With harmonic transition-state theory on r²SCAN+rVV10//rev-vdW-DF2, we obtain for the reaction NH3* + F* → NH2* + HF* on Rh(111) precovered with 6.0 N per nm² (in-plane cell area 1.01 nm²) (remark: the same calculation in rev-vdW-DF2 missed its lab check on clean surfaces' barriers; the layer has a lower arrangement that the search missed; a lower minimum lies just before the saddle; the slab's lower magnetic state isn't used) a log10 of the forward rate constant in s⁻¹ at 200 °C, per site at unit coverages of 3.2, a log10 of the forward rate constant in s⁻¹ at 300 °C, per site at unit coverages of 4.9 and a log10 of the forward rate constant in s⁻¹ at 400 °C, per site at unit coverages of 6.0.
Calculations on one Au atom on suspended single-layer 1T-HfS2 with a closest-spaced pair of V_S, one per face with RPBE on r²SCAN+rVV10 geometries (remark: the same calculation in r2SCAN+rVV10 missed its lab check) yield a binding energy at the global-minimum site with respect to the free atom, positive if bound of 3.39 eV, a ΔETS for atom permeation, referenced to the gas-phase atom of -1.76 eV, a ΔE at the most stable site, relative to an adatom on the defect-free sheet of -3.06 eV and a relative energy of the pass-through transition state (zero: adatom on pristine sheet) of -1.43 eV.
With HSE06-D3(BJ)//r²SCAN+rVV10 with a ωB97M-V cluster correction, we obtain for the etch step (*O)2Si(CH3)2 + HF(g) + HF(g) → (*O)SiF(CH3)2 + *OH + HF(g) (HF breaking the Si-O back bond, with a second HF as the proton's relay) on a-SiO2 surface at a coverage of 4.1 Si-CH3 nm⁻² (cleavage of the 1.65 Å bond of the Si initially coordinated by O at 1.64 and 1.65 Å and C at 1.84 and 1.85 Å, cell area 1.45 nm²) (remark: not checked against measurements; may include the release of crowding strain; one patch of a glass that a learned potential made; one site of one small amorphous model) a ΔE (separated reactants → separated products) of -0.64 eV and a reaction energy from separated reactants to adsorbed products of -0.82 eV.
Calculations on an O atom (bonded to 4 In; 3.37 Å from the defect) at an O vacancy holding two H (charge +2; as one H on metal and a hydroxyl; the missing O was bonded to 3 In; nearest metals In at 2.1 Å, In at 2.1 Å, In at 2.3 Å, In at 3.4 Å and In at 3.6 Å) in amorphous indium-zinc oxide (5:1 In:Zn) with LAK on r²SCAN geometries (remark: such values missed their lab check; a learned potential made the glass; includes a lasting rearrangement of the glass) yield a ¹⁷O quadrupolar coupling constant C_Q of -2.71 MHz.